{"compound": "GaMg3P", "space_group": "Pm-3m, #221", "method": "PBE", "DOS within ~0.2 eV of EF [states/eV per atom]": 0.550, "G_VRH [GPa]": 19.05, "Hill-averaged Young's modulus [GPa]": 49.42, "elastic tensor component C11 [GPa]": 83.76, "elastic tensor component C12 [GPa]": 18.97, "elastic tensor component C44 [GPa]": 13.16}
{"compound": "TiNaNBr", "space_group": "R3m, #160", "system": "+1% biaxial strain parallel to (11-20)", "method": "PBE", "DOS within ~0.2 eV of EF [states/eV per atom]": 0.328, "average band velocity magnitude at EF [10⁵ m/s]": 1.831, "spin polarization P close to the Fermi level [%]": 55.49, "largest local magnetic moment (spin contribution) [μB]": 1.027}
{"compound": "beta-Sn", "system": "(001)-plane biaxial strain: +3%, cell clamped out of plane", "method": "PBE+SOC", "DOS within ~0.2 eV of EF [states/eV per atom]": 0.545, "average band velocity magnitude at EF [10⁵ m/s]": 11.68}
{"compound": "CoSi", "space_group": "Fm-3m, #225", "method": "PBEsol", "DOS within ~0.2 eV of EF [states/eV per atom]": 0.716, "energy relative to the P213 phase [meV/atom]": 760.8}
{"compound": "Al4AgPtRu2", "space_group": "R-3m, #166", "method": "rSCAN", "DOS within ~0.2 eV of EF [states/eV per atom]": 0.561}
{"compound": "ZrVC2", "space_group": "C2/m", "method": "RPBE", "DOS within ~0.2 eV of EF [states/eV per atom]": 0.456}
{"compound": "RuCoTiSi6", "space_group": "I4mm", "method": "PBE", "DOS within ~0.2 eV of EF [states/eV per atom]": 0.443}
{"compound": "ZrHfCo4Si4", "space_group": "P4/mmm, #123", "method": "r2SCAN+rVV10", "DOS within ~0.2 eV of EF [states/eV per atom]": 0.447}
{"compound": "Bi2Mg2Eu", "space_group": "P-3m1, #164", "system": "+1.6% biaxial strain parallel to (0001)", "method": "PBEsol", "DOS within ~0.2 eV of EF [states/eV per atom]": 0.964, "spin polarization P close to the Fermi level [%]": 97.89, "largest local magnetic moment (spin contribution) [μB]": 6.635, "energy difference ΔE with respect to the unstrained lattice [meV/atom]": 3.432, "half-trace of the in-plane stress tensor (compression negative) [GPa]": 1.196}
{"compound": "Mo2W3", "space_group": "Fmmm, #69", "system": "-1.2% biaxial strain parallel to (100)", "method": "LDA", "DOS within ~0.2 eV of EF [states/eV per atom]": 0.514}
{"compound": "BiNbBaNaO6", "space_group": "F-43m, #216", "system": "at p = 16 GPa", "method": "r2SCAN", "DOS within ~0.2 eV of EF [states/eV per atom]": 0.154}
{"compound": "ZrTiN2", "space_group": "Pmmn", "method": "rSCAN", "DOS within ~0.2 eV of EF [states/eV per atom]": 0.383}